Calculated properties

rhombohedral Cu4Pt3 (space group R-3) by r²SCAN -> free-carrier plasma energy without interband screening 4.88 eV, minimum unscreened ħω_p over polarizations 4.82 eV, −ε_1/ε_2 at 633 nm 0.59, fraction of incident sunlight absorbed by an opaque specimen 34 %, luminous transmittance T_lum for a 10 nm thin film 24 %, width of the hyperbolic region 0.00 eV
orthorhombic Cu5PtY6 (space group Cmmm) by r²SCAN -> free-carrier plasma energy without interband screening 4.39 eV, minimum unscreened ħω_p over polarizations 4.33 eV, ħω of the lowest plasmon 12.13 eV, −ε_1/ε_2 at 633 nm 0.55, fraction of incident sunlight absorbed by an opaque specimen 39 %, luminous transmittance T_lum for a 10 nm thin film 51 %
rhombohedral Al2LaPd4Zn (space group R-3m) by r²SCAN -> free-carrier plasma energy without interband screening 4.98 eV, minimum unscreened ħω_p over polarizations 4.03 eV, ħω of the lowest plasmon 11.52 eV, −ε_1/ε_2 at 633 nm 1.3, fraction of incident sunlight absorbed by an opaque specimen 31 %, luminous transmittance T_lum for a 10 nm thin film 42 %
orthorhombic ScSe3Y2 (space group Immm) by r²SCAN -> free-carrier plasma energy without interband screening 5.70 eV, minimum unscreened ħω_p over polarizations 5.28 eV, ħω of the lowest plasmon 2.69 eV, width of the transparent region above the plasmon frequency 0.00 eV, −ε_1/ε_2 at 633 nm 1.5, fraction of incident sunlight absorbed by an opaque specimen 34 %
hexagonal BCo4Pr (space group P6/mmm) by r²SCAN -> free-carrier plasma energy without interband screening 3.10 eV, minimum unscreened ħω_p over polarizations 2.69 eV, ħω of the lowest plasmon 14.73 eV, −ε_1/ε_2 at 633 nm 0.10, fraction of incident sunlight absorbed by an opaque specimen 39 %, luminous transmittance T_lum for a 10 nm thin film 21 %
orthorhombic Ge2IrLa (space group Cmcm) by r²SCAN -> free-carrier plasma energy without interband screening 4.58 eV, minimum unscreened ħω_p over polarizations 2.40 eV, ħω of the lowest plasmon 15.41 eV, fraction of incident sunlight absorbed by an opaque specimen 46 %, luminous transmittance T_lum for a 10 nm thin film 34 %, width of the hyperbolic region 0.00 eV
hexagonal ScZn2 (space group P-62m) by r²SCAN -> free-carrier plasma energy without interband screening 3.90 eV, minimum unscreened ħω_p over polarizations 2.67 eV, ħω of the lowest plasmon 13.33 eV, −ε_1/ε_2 at 633 nm 0.12, fraction of incident sunlight absorbed by an opaque specimen 41 %, luminous transmittance T_lum for a 10 nm thin film 23 %
La2MgCoAl (space group P4/mmm) by r²SCAN -> free-carrier plasma energy without interband screening 3.43 eV, ħω of the lowest plasmon 11.52 eV, −ε_1/ε_2 at 633 nm 0.42, fraction of incident sunlight absorbed by an opaque specimen 37 %, luminous transmittance T_lum for a 10 nm thin film 28 %, width of the hyperbolic region 0.00 eV
CaCu5-type SrCu5 (space group P6/mmm) by r²SCAN -> free-carrier plasma energy without interband screening 5.82 eV, minimum unscreened ħω_p over polarizations 4.81 eV, ħω of the lowest plasmon 7.15 eV, −ε_1/ε_2 at 633 nm 0.82, fraction of incident sunlight absorbed by an opaque specimen 29 %, luminous transmittance T_lum for a 10 nm thin film 39 %
tetragonal Be2CuPt3 (space group P4/mmm) by r²SCAN -> free-carrier plasma energy without interband screening 6.36 eV, ħω of the lowest plasmon 22.25 eV, −ε_1/ε_2 at 633 nm 0.05, fraction of incident sunlight absorbed by an opaque specimen 37 %, luminous transmittance T_lum for a 10 nm thin film 21 %, width of the hyperbolic region 0.00 eV
cubic BeCo2Ge (space group Fm-3m) by r²SCAN -> free-carrier plasma energy without interband screening 4.57 eV, ħω of the lowest plasmon 22.61 eV, fraction of incident sunlight absorbed by an opaque specimen 46 %, luminous transmittance T_lum for a 10 nm thin film 27 %, mean ε2 over 800–2500 nm (interband only, no Drude term) 23
hexagonal Ca3Sn (space group P63/m) by r²SCAN -> free-carrier plasma energy without interband screening 2.20 eV, minimum unscreened ħω_p over polarizations 2.10 eV, ħω of the lowest plasmon 10.93 eV, fraction of incident sunlight absorbed by an opaque specimen 52 %, luminous transmittance T_lum for a 10 nm thin film 21 %, width of the hyperbolic region 0.00 eV
hexagonal BRh6Sn4 (space group P63/mmc) by r²SCAN -> free-carrier plasma energy without interband screening 2.55 eV, minimum unscreened ħω_p over polarizations 2.00 eV, ħω of the lowest plasmon 15.83 eV, onset of interband transitions 0.32 eV, fraction of incident sunlight absorbed by an opaque specimen 43 %, luminous transmittance T_lum for a 10 nm thin film 20 %
monoclinic Hf4S8Sr (space group C2/m) by r²SCAN+rVV10 -> free-carrier plasma energy without interband screening 2.98 eV, minimum unscreened ħω_p over polarizations 0.17 eV, ħω of the lowest plasmon 1.48 eV, width of the transparent region above the plasmon frequency 1.13 eV, fraction of incident sunlight absorbed by an opaque specimen 67 %, luminous transmittance T_lum for a 10 nm thin film 90 %
monoclinic Au6HfZr2 (space group C2/m) by r²SCAN -> free-carrier plasma energy without interband screening 3.24 eV, minimum unscreened ħω_p over polarizations 2.88 eV, ħω of the lowest plasmon 12.18 eV, fraction of incident sunlight absorbed by an opaque specimen 48 %, luminous transmittance T_lum for a 10 nm thin film 23 %, width of the hyperbolic region 0.00 eV
orthorhombic Al10LaNi2 (space group Cmcm) by r²SCAN -> free-carrier plasma energy without interband screening 4.00 eV, minimum unscreened ħω_p over polarizations 3.49 eV, ħω of the lowest plasmon 15.44 eV, −ε_1/ε_2 at 633 nm 0.38, fraction of incident sunlight absorbed by an opaque specimen 29 %, luminous transmittance T_lum for a 10 nm thin film 15 %
tetragonal Cu2Mg2Sr (space group I4/mmm) by r²SCAN -> free-carrier plasma energy without interband screening 5.81 eV, ħω of the lowest plasmon 9.90 eV, −ε_1/ε_2 at 633 nm 1.8, fraction of incident sunlight absorbed by an opaque specimen 22 %, luminous transmittance T_lum for a 10 nm thin film 43 %, width of the hyperbolic region 0.00 eV
triclinic Ir4Rh5W (space group P1) by r²SCAN -> free-carrier plasma energy without interband screening 4.99 eV, minimum unscreened ħω_p over polarizations 4.43 eV, −ε_1/ε_2 at 633 nm 0.59, fraction of incident sunlight absorbed by an opaque specimen 22 %, luminous transmittance T_lum for a 10 nm thin film 9 %, width of the hyperbolic region 0.00 eV
tetragonal Pd2PrSi2 (space group I4/mmm) by r²SCAN -> free-carrier plasma energy without interband screening 5.52 eV, minimum unscreened ħω_p over polarizations 4.78 eV, ħω of the lowest plasmon 14.45 eV, −ε_1/ε_2 at 633 nm 0.46, fraction of incident sunlight absorbed by an opaque specimen 40 %, luminous transmittance T_lum for a 10 nm thin film 46 %
MnCo3 (space group P-6m2) by r²SCAN -> free-carrier plasma energy without interband screening 5.81 eV, minimum unscreened ħω_p over polarizations 5.41 eV, ħω of the lowest plasmon 9.87 eV, −ε_1/ε_2 at 633 nm 0.30, fraction of incident sunlight absorbed by an opaque specimen 34 %, luminous transmittance T_lum for a 10 nm thin film 18 %
orthorhombic IrNbTa2 (space group Ama2) by r²SCAN -> free-carrier plasma energy without interband screening 3.89 eV, ħω of the lowest plasmon 23.02 eV, fraction of incident sunlight absorbed by an opaque specimen 36 %, luminous transmittance T_lum for a 10 nm thin film 11 %, width of the hyperbolic region 0.00 eV, mean ε2 over 800–2500 nm (interband only, no Drude term) 55
Ba2PdZn6 (space group P-3m1) by r²SCAN -> free-carrier plasma energy without interband screening 4.30 eV, minimum unscreened ħω_p over polarizations 4.14 eV, ħω of the lowest plasmon 10.10 eV, −ε_1/ε_2 at 633 nm 0.70, fraction of incident sunlight absorbed by an opaque specimen 33 %, luminous transmittance T_lum for a 10 nm thin film 32 %
tetragonal AgBaTe2 (space group P4/nmm) by r²SCAN+rVV10 -> free-carrier plasma energy without interband screening 4.32 eV, minimum unscreened ħω_p over polarizations 0.06 eV, ħω of the lowest plasmon 1.82 eV, onset of interband transitions 1.24 eV, width of the transparent region above the plasmon frequency 0.21 eV, fraction of incident sunlight absorbed by an opaque specimen 56 %
orthorhombic Ca2IrPdSn4 (space group Amm2) by r²SCAN -> free-carrier plasma energy without interband screening 4.25 eV, minimum unscreened ħω_p over polarizations 3.82 eV, ħω of the lowest plasmon 13.50 eV, fraction of incident sunlight absorbed by an opaque specimen 45 %, luminous transmittance T_lum for a 10 nm thin film 30 %, width of the hyperbolic region 0.00 eV